| Compound | Symmetry | Case | Functional | Volume [Å³/atom] |
|---|---|---|---|---|
| half-Heusler titanium cobalt antimonide | No. 216 | - | WC | 16.5 |
| ordered In0.5Al0.5P | No. 156 | biaxially strained by -1.5% in the (0001) plane | MACE-MPA-0 (machine-learned potential) | 23.1 |